Calculated properties

rev-vdW-DF2 gives SiH3N(CH3)2* splitting into N(CH3)2* and SiH3* on the (112) facet of tetragonal MoSi2, Si-terminated, with 8.1 Cl per nm² preadsorbed (simulation cell of 1.24 nm² in the surface plane) (remark: this method missed its lab check on clean surfaces' barriers; the surface itself rearranges; the layer has a lower arrangement that the search missed; the layer rearranges into a higher form than its reference, and a lower one may exist; may include a further rebuilding of the surface) an activation barrier from the adsorbed reactant of 3.14 eV. HSE06-D3(BJ)//r²SCAN+rVV10 gives the etch step (*Ge)SiH2F + HCl(g) → *GeH + SiH2ClF(g) (HCl breaking the last Si-Ge back bond) on H-terminated Ge(111) (one H per surface Ge atom) (periodic slab with a lateral area of 1.25 nm²) (remark: its k-points omit Γ, so the gap may be too wide) a lowest unoccupied level of the slab (after the step, with any gaseous product gone, relative to vacuum) of -3.06 eV. RPBE//r²SCAN+rVV10 predicts that the reaction SiH4(g) → SiH3* + H* (dissociative adsorption; SiH3 goes to the As atom and H to the In atom) at a threefold atom at the trench's edge and the dimer atom that it bears (bare In and bare As) on clean InAs(001)-β2(2×4) (2.96 nm² cell) (remark: not checked against measurements) has an adsorption energy before reaction (negative if bound) of 0.21 eV and a reaction energy (from the separated reactants to the product) of 0.09 eV. rev-vdW-DF2 predicts that SiH(CH3)3 adsorbed on Mo(110) precovered with 8.0 Cl per nm² (1.12 nm² cell) (remark: this method missed its lab check on clean surfaces; an adsorbed state may be short-lived; it may split as it lands) has a change in adsorption energy from the clean surface (positive if weaker) of 0.06 eV. r²SCAN ΔSCF predicts that an O atom (neighbours Ga at 1.85 Å (which has 4 O), Zn at 1.93 Å (4 O), Zn at 1.98 Å (4 O); 2.48 Å from the defect) at an O vacancy holding one H (charge -1; as H on metal; the missing O was bonded to 2 In and 1 Ga; nearest metals In at 1.9 Å, Ga at 1.9 Å, In at 2.4 Å, Zn at 2.6 Å and Zn at 3.3 Å) in a-In–Ga–Zn–O with cation ratio In:Ga:Zn = 2:1:3 (remark: not checked against measurements; a learned potential made the glass; it may ionize in a larger cell; metals trap two of the electrons, and in HSE06 such forms are almost never as stable as charge +1; without the cell's charged background, about 0.2 eV higher per unit of positive charge) has a core-level O 1s binding-energy shift (relative to its element's mean in the defect-free film) of -0.09 eV. LAK on r²SCAN geometries gives an O atom (bonded to 3 In; 3.40 Å from the defect) at an O vacancy with one H 3.7 Å away (charge -1; as H on metal; the missing O was bonded to 3 In; the metals nearest to the vacant site are In at 1.9 Å, In at 2.0 Å, In at 2.4 Å, In at 2.7 Å and Zn at 4.0 Å) in amorphous indium zinc oxide with an atomic In:Zn ratio of 5:1 (remark: such values missed their lab check; a learned potential made the glass; the structure isn't a minimum in HSE06; it may ionize in a larger cell; metals trap two of the electrons, and in HSE06 such forms are almost never as stable as charge +1) a quadrupole coupling C_Q of ¹⁷O of 5.67 MHz. PBEsol predicts that random substitution of nickel by fluorine in Ni2Si (space group Pnma) (c = 6.2/100 per lattice site, or 9% relative to Ni sites only) (remark: many defects may have changed form on relaxing) has a shortest distance from F to the nearest F of 2.19 Å, a shortest distance from F to the nearest Si of 1.65 Å, a shortest distance from F to the nearest Ni of 2.02 Å, a shortest distance from Si to the nearest Si of 2.57 Å, a shortest distance from Si to the nearest Ni of 2.18 Å and a shortest distance from Ni to the nearest Ni of 2.38 Å. r²SCAN+rVV10 gives the band of the bend of CH bonded to two C (mixed with the bend of CH bonded to two C and Hf; the 7th highest in wavenumber of 7 such; one mode per cell) at the reacting site after the step O-H* + Hf(MeCp)2Me(OMe) → O-Hf(MeCp)2(OMe)* + CH4 on hydroxylated α-Al2O3(0001) slab bearing 15.3 bridging OH per square nanometer of surface (lateral cell size 1.4 nm²) (remark: not checked against measurements; the product may have lower forms) an infrared intensity (per cell, field normal to the surface) of 0.0 km/mol. r2SCAN gives S solute atom in the [001]-tilt Σ5 (210) symmetric grain boundary of bcc W (substitutional at the most open W site, one solute per 0.90 nm²) (remark: this method missed its lab check; the solute relaxes over 1 Å off that site) a segregation energy from a substitutional site in bulk W (negative if bound) of -1.60 eV. G0W0@ωB97X-D3(BJ)//ωB97X-D3(BJ) gives gaseous n-C6H14 (name: hexane) a binding energy of occupied level 13 (counted from the highest, with levels of like energy grouped) of 16.4 eV, a binding energy of occupied level 14 (counted from the highest, with levels of like energy grouped) of 19.3 eV and a binding energy of occupied level 15 (counted from the highest, with levels of like energy grouped) of 19.5 eV. B3LYP-D4/C-PCM gives the second TS of hydrolytic Si–O bond scission by H2O in aqueous Si(OH)2F-OSiH3 (a molecular model of SiO2) (2 further explicit waters, in pure water, associative path; at this point: H transfer) a Si-O distance (bond to the leaving group) of 1.727 Å and a magnitude of the imaginary frequency of 422 cm-1. PBE0-D3(BJ)//ωB97X-D3(BJ) gives the gas-phase protolysis Ti(CH3)2Cp2 + HCOOH → Ti(HCOO)(CH3)2Cp + CpH (remark: the same calculation in ωB97M-V missed its lab check on transition metals' reaction enthalpies) a reaction enthalpy at 298 K of 1.3 kJ/mol. PBEsol on HSE06 geometries predicts that the Ir_Ga defect in GaN (charge 0, spin 1, about Cs symmetry, nucleus: Ga with 4 N at 1.93 to 1.95 Å, 3.15 Å from the atom with the most spin, mean of 2 alike) has a quadrupole coupling eQVzz/h of ⁶⁹Ga of -5.57 MHz and a net spin on the atom (in its Voronoi cell) of 0.022 electrons. r²SCAN + one-dimensional multiphonon theory with HSE06 coupling gives interstitial O in hexagonal La2O3 (space group P-3m1) (net spin 0 μB at charge 0 and 1 μB at charge -1, in a metastable form at charge -1) (remark: one charge is never the lowest (negative U); depends on the cell's size; from an extrapolated curve; such values missed their lab check badly, and real capture can be far faster) a direct multiphonon capture cross-section at 300 K (electron capture at charge 0) of 4.3e-17 cm². r²SCAN+rVV10//rev-vdW-DF2 predicts that the reaction Ru(chd)(CO)3* → Ru(CO)3* + chd* on Ru(10-15) precovered with 11.8 H per nm² (1.69 nm² cell, chd: 1,3-cyclohexadiene) (remark: the same calculation in rev-vdW-DF2 missed its lab check on clean surfaces' barriers; the clean surface was searched harder than the layer; DFT didn't follow the whole path; it binds differently on the clean surface; the clean surface's value is doubtful) has an energy of the transition state less that on the clean surface, both relative to the gas of 2.32 eV. rev-vdW-DF2//r²SCAN+rVV10 gives the etch step (*Si)2(*SiBr)SiBr + H2O(g) → (*Si)2SiBr(OH) + *SiHBr (H2O breaking the Si-Si dimer bond) on Si(100)(2×1) with two Br atoms per dimer (one on each Si) (periodic slab with a lateral area of 1.18 nm²) (remark: not checked against measurements) an adsorption energy before reaction (negative if bound) of -0.27 eV. r2SCAN predicts that Nb_Zr-Si_Zr in monoclinic ZrO2 (space group P21/c) (ground-state structure at each charge state q) (remark: the supercell may bias an open shell's anisotropy; not checked against measurements) has a slope of the formation energy with tensile biaxial strain in the (001) plane (charge 0) of 161 meV/% and a slope of the formation energy with tensile strain under uniaxial stress along [100] (charge 0) of -46 meV/%. HSE06 on r²SCAN geometries predicts that the F-43m phase of AlP with C-for-P substitution at 6.25% of the P positions (doping level 1.5×10²¹ cm⁻³) (neutral dopants on a regular lattice, r2SCAN cell of the dopant-free crystal, SOC off) (remark: not checked against measurements) has a band velocity relative to the undoped band's (corrected for the array's band folding, at the Fermi surface) of 0.99, a spectral weight kept by the unfolded band (at the Fermi surface) of 95 %, a share of the band on C (at the Fermi surface) of 2.8 % and a share of the band on the replaced atom before doping (at the Fermi surface) of 5.2 %. r2SCAN gives substitutional Ga on an Hf site near the amorphous HfO2/amorphous InGaZnO4 interface (within a-HfO2, 1.7 Å beyond interface 2, first shell of 6 O) (remark: one site in one model; shallow levels aren't counted) a stable charge with the Fermi level at the VBM of amorphous InGaZnO4 of 1 e and a stable charge with the Fermi level at the CBM of amorphous InGaZnO4 of -1 e. r²SCAN-D4/SMD//B3LYP-D4 gives the aqueous cleavage of the Ti-N bond of TiF3-NH2 (a cluster model of the oxidised surface of a nitride of Ti) by HF2⁻ (3 further explicit waters, etchant at 1 mol/L, a path on which the metal first binds the new group) (remark: this method missed its lab check; the change with temperature is unreliable; another path, with a much lower barrier, may be taken instead; the metal has fewer neighbors than in many solids, so may react far more easily than its film; the metal may hold too few waters; ωB97M-V's barriers on metals are below measured ones) a log10 of the Eyring rate per bond in s⁻¹ (80 °C, 1 mol/L of etchant) of 6.0. r²SCAN+rVV10 gives the reaction O-Ti(OMe)3* + H2O → O-Ti(OH)(OMe)2* + MeOH (co-reactant's ligand exchange; following O-H* + Ti(OMe)4 → O-Ti(OMe)3* + MeOH; the grafted Ti is bonded to one O and one OH of the surface) on α-cristobalite SiO2(101) surface with 4.9 single silanol groups/nm² (periodic cell with a 1.63 nm² cross section) a lower bound on the transition state's imaginary frequency of 256 cm-1. LAK on r²SCAN geometries gives an O atom (bonded to 1 In, 1 Ga and 1 Zn; 3.10 Å from the defect) at interstitial H (charge -1; as a hydroxyl; nearest metals Zn at 2.5 Å, Ga at 2.5 Å, Ga at 2.6 Å, Zn at 2.9 Å and Ga at 3.1 Å) in a-In–Ga–Zn–O with cation ratio In:Ga:Zn = 1:2:1 (remark: such values missed their lab check; a learned potential made the glass; it may ionize in a larger cell; metals trap two of the electrons, and in HSE06 such forms are almost never as stable as charge +1; includes a lasting rearrangement of the glass) a quadrupole coupling C_Q of ¹⁷O of 4.52 MHz. PBEsol ΔSCF on HSE06 geometries gives a Ga atom (bonded to 3 N at 1.93 to 1.94 Å; 2.0 Å from the defect's centre; 6.2 Å into the GaN from the interface at the Ga face (0001) of GaN) at an N vacancy (charge +1; 6.2 Å into the GaN from the interface at the N face (000-1) of GaN) in a stack of fully strained Al0.25Ga0.75N on (0001) GaN (remark: atoms' shifts narrowly missed their lab check; one small model of the interface; the alloy is an ordered stand-in) a core-level Ga 2p binding-energy shift (relative to the same atom without the defect) of 0.50 eV, an initial-state part of the Ga 2p shift (relative to the same atom without the defect) of 0.91 eV and a final-state (screening) part of the Ga 2p shift (relative to the same atom without the defect) of -0.41 eV. RPBE gives SiC (space group F-43m) ((110) biaxial tension, equal in-plane strains, zero out-of-plane normal stress) (remark: not checked against measurements) an ideal biaxial strength (first peak of the true stress) of 41.1 GPa and an engineering biaxial strain at the peak stress of 16 %.